r2SCAN+rVV10 predicts that K$_2$LiAgCl$_4$ (potassium lithium silver chloride) (Imma, no. 74) has a m$_h$* (∥ b) of 2.0 m₀, a hole effective mass along [100] of 4.7 m₀ and an effective hole mass along the crystallographic c axis of 16 m₀.
r2SCAN+rVV10 gives TlTiSbO$_4$ (P2$_1$/m, no. 11) a hole effective mass at 7 degrees from the direction perpendicular to the ab plane of 2.1 m₀, a m$_h$* (∥ b) of 2.6 m₀ and a hole effective mass at 7° from the a axis of 4.5 m₀.
r2SCAN+rVV10 gives Bi3AsS6 (P21/m) a m$_h$* (∥ b) of 0.97 m₀, a hole effective mass at 7° from the a axis of 1.9 m₀ and a hole effective mass at 7 degrees from the direction perpendicular to the ab plane of 2.8 m₀.
r2SCAN+U gives Sr4Mn3O10 (I4/mmm) an ab-plane hole mass of 1.1 m₀.
r²SCAN gives Zn3As2O6 (Pbam) a hole effective mass along [100] of 2.2 m₀, a m$_h$* (∥ b) of 2.4 m₀ and an effective hole mass along the crystallographic c axis of 2.4 m₀.
r2SCAN+rVV10 predicts that AgVO$_3$·H$_2$O (Pnma, no. 62) has a m$_h$* (∥ b) of 11 m₀, a hole effective mass along [100] of 15 m₀ and an effective hole mass along the crystallographic c axis of 25 m₀.
r²SCAN predicts that Rb$_2$CuFe(CN)$_6$ (I4/mmm, no. 139) has an ab-plane hole mass of 2.9 m₀ and an effective hole mass along the crystallographic c axis of 4.1 m₀.
r2SCAN+U predicts that RbPaVO$_4$ (rubidium protactinium vanadium oxide) (Imma, no. 74) has a hole effective mass along [100] of 4.0 m₀.
r²SCAN predicts that In$_3$HfF$_7$ (indium hafnium fluoride) (Cm, no. 8) has an effective hole mass along the crystallographic c axis of 0.62 m₀, a m$_h$* (∥ b) of 1.7 m₀ and a hole effective mass perpendicular to the bc plane of 15 m₀.
r2SCAN+rVV10 predicts that C$_5$H$_{10}$N$_2$O$_7$P$_2$ (P-1, no. 2) has a hole effective mass at 12° from the a axis of 4.1 m₀, a m*$_h$ (9° off [01−1]) of 6.8 m₀ and an effective mass of holes at 22° to the ac-plane normal of 18 m₀.
r2SCAN+rVV10 gives C$_{16}$H$_{18}$N$_2$O$_3$S (P-1, no. 2) a m$_h$* (16° from a*) of 9.3 m₀ and a m$_h$* (∥ b) of 16 m₀.
r2SCAN+U predicts that BaCaFeF$_7$ (barium calcium iron fluoride) (P2/c, no. 13) has a hole effective mass along [100] of 6.4 m₀ and a m$_h$* (∥ b) of 28 m₀.
r2SCAN+rVV10 predicts that Ca2Bi10O17 (P1) has a m*$_h$ (3° off [110]) of 6.5 m₀, a m*$_h$ (19° off [1−10]) of 8.6 m₀ and a hole effective mass at 18 degrees from the direction perpendicular to the ab plane of 22 m₀.
r²SCAN predicts that Pb(IO$_3$)$_2$ (lead(II) iodate) (P2$_1$/c, no. 14) has a hole effective mass at 6 degrees from the direction perpendicular to the ab plane of 2.8 m₀, a m$_h$* (∥ b) of 2.8 m₀ and a hole effective mass at 6° from the a axis of 4.6 m₀.
r2SCAN+rVV10 predicts that C12H19NNiSi (P-1) has a m$_h$* (15° from a*) of 3.5 m₀ and a m$_h$* (15° from b) of 11 m₀.
r²SCAN predicts that SrZrO3 (R-3c) has an ab-plane hole mass of 2.5 m₀ and an effective hole mass along the crystallographic c axis of 4.1 m₀.
r²SCAN gives orthorhombic diarsenic pentoxide a hole effective mass along [100] of 3.3 m₀, an effective hole mass along the crystallographic c axis of 18 m₀ and a m$_h$* (∥ b) of 21 m₀.
r2SCAN+U+rVV10 predicts that WSe6ICl6 (P-1) has a hole effective mass at 19 degrees from the direction perpendicular to the ab plane of 1.6 m₀, a m*$_h$ (20° off [110]) of 2.4 m₀ and a m*$_h$ (8° off [1−10]) of 9.1 m₀.
r2SCAN+U+rVV10 gives Tl2CuCoO4 (Fddd) an effective hole mass along the crystallographic c axis of 0.67 m₀, a m$_h$* (∥ b) of 1.7 m₀ and a hole effective mass along [100] of 5.9 m₀.
r2SCAN+rVV10 gives Na$_2$ZrBr$_6$ (sodium zirconium bromide) (P-31m, no. 162) an ab-plane hole mass of 4.2 m₀ and an effective hole mass along the crystallographic c axis of 0.51 m₀.
r2SCAN+rVV10 predicts that TlIn2Br3 (P21/m) has a m$_h$* (∥ b) of 0.40 m₀, a m$_h$* (5° from c) of 1.1 m₀ and a m$_h$* (5° from a*) of 6.8 m₀.
r2SCAN+rVV10 predicts that Sc$_2$Te$_3$ (scandium(III) telluride) (R-3, no. 148) has an ab-plane hole mass of 0.23 m₀ and an effective hole mass along the crystallographic c axis of 0.52 m₀.
r2SCAN+rVV10 predicts that Cs$_2$Ce$_2$SnSe$_6$ (cesium cerium tin selenide) (C2/m, no. 12) has a hole effective mass along [100] of 3.5 m₀ and a m$_h$* (∥ b) of 4.0 m₀.
r2SCAN+rVV10 gives HgCd2Te3 (Cc) a m*$_h$ (3° off [101]) of 0.52 m₀, a m*$_h$ (3° off [10−1]) of 0.54 m₀ and a m$_h$* (∥ b) of 0.57 m₀.